DFT results

crystal & symmetry & functional & remark & result \\
\hline
Bi₃SbSe₂Te₄ & #8 & GGA-PBEsol & - & shear modulus (VRH average) 20.76 GPa; VRH-averaged elastic modulus E 51.51 GPa \\
F₃HgRb & #221 & RPBE & - & shear modulus (VRH average) 16.66 GPa; VRH-averaged elastic modulus E 45.34 GPa; c11 94.77 GPa; c12 33.99 GPa; c44 10.88 GPa; ν (Hill average) 0.361 \\
ordered Si₀.₈₇₅Ge₀.₁₂₅ & #215 & Tersoff (force field) & - & shear modulus (VRH average) 53.00 GPa; VRH-averaged elastic modulus E 134.0 GPa; enthalpy of mixing ΔH_mix with respect to pure Fd-3m germanium and Fd-3m silicon 3.062 meV per atom; ν (Hill average) 0.264; Vickers hardness (empirical model) 8.002 GPa; longitudinal wave speed cL in a polycrystal 7.760 km s⁻¹ \\
Na2CdSnTe4 & I-42m & PET-OMAD-S (machine-learned potential) & - & shear modulus (VRH average) 8.60 GPa; VRH-averaged elastic modulus E 22.90 GPa; c11 28.00 GPa; c12 22.63 GPa; c13 12.90 GPa; c33 51.53 GPa \\
AgCo₂Cu₄ & #12 & PET-OMat-S (machine-learned potential) & - & shear modulus (VRH average) 48.96 GPa; VRH-averaged elastic modulus E 131.6 GPa; ν (Hill average) 0.344; longitudinal wave speed cL in a polycrystal 4.746 km s⁻¹; polycrystalline transverse sound velocity 2.317 km s⁻¹; ΘD (elastic) 334.0 K \\
Ta4NbC5 & R-3m & PET-MAD-S 1.6 (machine-learned potential) & - & shear modulus (VRH average) 135.8 GPa; VRH-averaged elastic modulus E 344.3 GPa; c11 421.3 GPa; c12 131.8 GPa; c13 189.3 GPa; c33 358.0 GPa \\
Au2Cu5 & C2/m & EAM (force field) & doubtful: it relaxed to a cell whose proportions differ from the given one's by over 8% & shear modulus (VRH average) 45.11 GPa; VRH-averaged elastic modulus E 125.7 GPa \\
AlInS₃ & #161 & MACE-MPA-0 (machine-learned potential) & - & shear modulus (VRH average) 31.63 GPa; VRH-averaged elastic modulus E 83.91 GPa; c11 136.7 GPa; c12 69.39 GPa; c13 47.99 GPa; c33 125.8 GPa \\
ordered RuP₀.₅As₀.₅ & #26 & MACE-MPA-0 (machine-learned potential) & - & shear modulus (VRH average) 56.26 GPa; VRH-averaged elastic modulus E 151.5 GPa \\
ordered MgTe₀.₇₅S₀.₂₅ & #221 & PET-OMAD-S (machine-learned potential) & - & shear modulus (VRH average) 34.51 GPa; VRH-averaged elastic modulus E 86.58 GPa; highest Γ-point phonon frequency of the simulation cell 225.9 cm-1; ν (Hill average) 0.255; longitudinal wave speed cL in a polycrystal 4.845 km s⁻¹; polycrystalline transverse sound velocity 2.780 km s⁻¹ \\
CuK₂Na₃Sb₂ & #160 & SevenNet-0 (machine-learned potential) & - & shear modulus (VRH average) 6.37 GPa; VRH-averaged elastic modulus E 16.88 GPa; highest Γ-point phonon frequency of the simulation cell 237.6 cm-1; energy of mixing ΔE_mix (reference states: K₅CuSb₂ and Na₅CuSb₂, both in space group R-3m) -21.02 meV per atom; ν (Hill average) 0.326; longitudinal wave speed cL in a polycrystal 2.815 km s⁻¹ \\
Ge₂IrNi₃Si₂ & #6 & PET-OMat-S (machine-learned potential) & - & shear modulus (VRH average) 64.19 GPa; VRH-averaged elastic modulus E 169.6 GPa; highest Γ-point phonon frequency of the simulation cell 397.7 cm-1; ν (Hill average) 0.321; longitudinal wave speed cL in a polycrystal 5.283 km s⁻¹; polycrystalline transverse sound velocity 2.714 km s⁻¹ \\
Sn2GeSiO8 & Imm2 & r2SCAN+D3(BJ)-ATM & - & shear modulus (VRH average) 109.8 GPa; VRH-averaged elastic modulus E 284.1 GPa \\
spinel In₂O₄Zn & #227 & r²SCAN & - & shear modulus (VRH average) 64.42 GPa; VRH-averaged elastic modulus E 170.0 GPa; c11 224.1 GPa; c12 123.5 GPa; c44 76.03 GPa; ν (Hill average) 0.320 \\
ordered SnS₁.₅Te₀.₅ & #166 & GGA-PBEsol & doubtful & shear modulus (VRH average) 13.59 GPa; VRH-averaged elastic modulus E 36.40 GPa; c11 48.97 GPa; c12 34.43 GPa; c13 23.77 GPa; c33 81.69 GPa \\
Ge₄Si₄Ta₃W & #8 & MACE-MPA-0 (machine-learned potential) & - & shear modulus (VRH average) 115.1 GPa; VRH-averaged elastic modulus E 283.4 GPa; highest Γ-point phonon frequency of the simulation cell 323.8 cm-1; energy of mixing ΔE_mix (reference states: WGeSi and TaGeSi, both in space group Cm) 0.521 meV per atom; ν (Hill average) 0.231; longitudinal wave speed cL in a polycrystal 5.653 km s⁻¹ \\